First-principles data

Crystal	Symmetry	Theory	Static dielectric constant
Sr6CaSn(BO3)6	R-3	r²SCANh	10.5
orthorhombic InS	Pnnm, No. 58	HSEsol	13.7
KGe2N3	Cmc21, No. 36	DFT-r2SCAN	9.9
Dy14Pb3S24	C2, No. 5	DFT-HSE06	30.0